Computed values

Al5AsSb4 [R3m] by PET-OMAD-S (machine-learned potential) → E_f -0.2 eV per atom
rhombohedral Cu3TaS3Te [R3m, No. 160] by PET-OMat-S (machine-learned potential) → E_f -0.5 eV per atom
Au2In [I4/mmm] by AM05 → E_f -0.2 eV per atom
hexagonal ZrNbMoN3 [P6322, No. 182] by MS-B86bl → E_f -0.8 eV per atom